rhombohedral In3B2AsSb4 [R3m, rhombohedral]; PET-MAD-S 1.6 (machine-learned potential); formation energy: 0.18 eV per atom
orthorhombic ordered Ti0.25Hf0.75B [Pmm2, orthorhombic]; hybrid DFT (HSE06) (remark: without LO-TO splitting); highest Γ-point phonon frequency: 678 cm^-1
cubic Nb-Pt-Tl compound NbPtTl [F-43m, cubic]; DFT (PBEsol) (remark: doubtful); average ε_∞: 27.91; direction-averaged n(0): 5.283
trigonal In2BNAs2 [P3m1, trigonal]; DFT (PBEsol); lowest ω_opt(Γ) (< 0 if imaginary): 33.28 cm^-1